formula  symmetry  measured  theory  E_form [eV per atom]
rhombohedral Ca1 Pt9 Y2  R-3m  -  r2SCAN  -0.9
tetragonal Ag1 Li1 O2  P4₂/mmc  -  r2SCAN  -0.9
triclinic C₁₇H₁₄CuN₅S  P-1  -  r2SCAN+rVV10  0.0
orthorhombic B1 La3 Se6  Cmc2₁  -  r2SCAN+rVV10  -1.7
double perovskite La₂FeCrO₆  P2₁/c  -  r2SCAN+U  -3.0
YSc2Ag  Pnma  -  r2SCAN  -0.1
monoclinic manganese(III) arsenate  Cc  -  r2SCAN+U  -1.6
LiY4ZnAl2  R-3m  -  r2SCAN  -0.4
tetragonal Ga1 Ir2 Sb1 Ta2  I-42d  -  r2SCAN  -0.7
CrAl7  Fm-3m  CrAl7 (θ, C2/m): formation enthalpy -107 kJ/mol  r2SCAN  -0.1
cubic Ga7 Ni3  Im-3m  -  r2SCAN  -0.3
CaCoO3  C2/c  -  r2SCAN+U  -1.9
tetragonal Ag3 Al4 Ca2 Mg1  P-4m2  -  r2SCAN  -0.2
monoclinic ordered HfGe₀.₅Si₀.₅  P2₁/m  -  r2SCAN  -0.8
Cs2SeCl6  Fm-3m  -  r2SCAN+rVV10  -1.5
orthorhombic Cr1 Fe1 Nb1  Imma  -  r2SCAN  0.1